{"formula": "a Ga vacancy with added 3 H near the interface of amorphous HfO2 on amorphous InGa3Zn2O8", "case": "3.0 Å into the amorphous InGa3Zn2O8 from interface 1", "xc": "HSE06", "remark": "one site in one model", "net spin moment (charge state 0) [μB]": 0.00}
{"formula": "an adatom of O on free-standing monolayer WSe2 (2H) under 2% biaxial tension", "xc": "HSE06", "remark": "the same atoms are lower as another defect; such sites, shapes and spins missed their lab check", "net spin moment (charge 0) [μB]": 0.0, "distance from the O atom to its nearest neighbour, Se (charge 0) [Å]": 1.64, "height of the O atom above the sheet's outer atomic plane (charge 0) [Å]": 1.50, "Bader charge of the O atom (charge 0) [e]": -1.00}
{"formula": "defect complex of an oxygen vacancy and an added sulfur atom near the a-SiO2/a-InGaZnO4 heterointerface", "case": "1.3 Å into the amorphous InGaZnO4 from interface 1", "xc": "HSE06", "remark": "one site in one model", "net spin moment (charge state +1) [μB]": 1, "length of the S atom's shortest bond, to In (charge state +1) [Å]": 2.525, "intrinsic atomic orbital (IAO) charge of the S atom (charge state +1) [e]": -0.21, "largest Hirshfeld spin of one atom, on S (charge state +1) [μB]": 0.64}
{"formula": "Si4O5N2 on Si(001)", "case": "Si dangling bond (backed by three Si, a model of the Pb1 centre) with added Cl near the interface, 1.1 Å into the Si from interface 2", "xc": "HSE06", "remark": "one site in one model", "net spin moment (charge state 0) [μB]": 0.00, "length of the Cl atom's shortest bond, to Si (charge state 0) [Å]": 2.057, "intrinsic atomic orbital (IAO) charge of the Cl atom (charge state 0) [e]": -0.23}
{"formula": "oxygen vacancy near the a-Al2O3/a-InGaZn4O7 interface", "case": "6.7 Å into the amorphous InGaZn4O7 from interface 2, at a site bonded to 1 Ga + 1 In + 1 Zn", "xc": "HSE06", "remark": "one site in one model", "net spin moment (charge state +1) [μB]": 1, "shortest distance across the vacancy, Ga-Zn (charge state +1) [Å]": 3.19, "largest Hirshfeld spin of one atom, on In (charge state +1) [μB]": 0.36}
{"formula": "Si vacancy with added H near the interface of HfO2/SiO2 on Si0.75Ge0.25(001) strained to Si", "case": "3.1 Å into the Si0.75Ge0.25 from interface 1, the upper (001) face of Si0.75Ge0.25 against SiO2", "xc": "HSE06", "remark": "one site in one model", "net spin moment (charge state -2) [μB]": 1, "length of the H atom's shortest bond, to Si (charge state -2) [Å]": 1.489, "intrinsic atomic orbital (IAO) charge of the H atom (charge state -2) [e]": -0.06, "largest Hirshfeld spin of one atom, on Si (charge state -2) [μB]": 0.24}
{"formula": "O vacancy plus 2 extra H atoms near the interface between (001)-oriented bixbyite In2O3 and an amorphous Al2O3 overlayer", "case": "1.2 Å into the amorphous Al2O3 from interface 1", "xc": "HSE06", "remark": "one site in one model; the passivant doesn't stay bonded at the defect; its depth differs with its charge", "net spin moment (charge state +4) [μB]": 0.00}
{"formula": "Ni_Mo point defect in suspended monolayer 2H-MoS2", "xc": "HSE06", "remark": "the spin is unsure; may be a broken-symmetry spin state; such sites, shapes and spins missed their lab check", "net spin moment (charge 0) [μB]": 0.0}